Simulation summary

N12-SX run on In2Si2P3Br3, nanosheet (remark: doubtful) finished: electron affinity χ = 3.62 eV
PBEsol run on lead(II) iodide (PbI2), nanosheet, isotropic in-plane strain of -1% finished: electron affinity χ = 3.78 eV
r2SCAN run on ZrSSe, nanosheet (remark: doubtful) finished: electron affinity χ = 5.62 eV
LDA run on ordered BiOCl0.5Br0.5, nanosheet, isotropic in-plane strain of -1% finished: electron affinity χ = 5.15 eV
HSE06 run on ScGeBiTe4, nanosheet, isotropic in-plane strain of +1.5% (remark: doubtful) finished: electron affinity χ = 5.07 eV
r2SCAN run on HfSn2S6, sheet, +2.4% biaxial strain in its plane finished: electron affinity χ = 5.69 eV
r2SCAN run on Pb2SSe, sheet, +1.6% biaxial strain in its plane (remark: doubtful) finished: electron affinity χ = 2.82 eV
LDA run on tungsten disulphide (WS2), nanosheet finished: electron affinity χ = 3.94 eV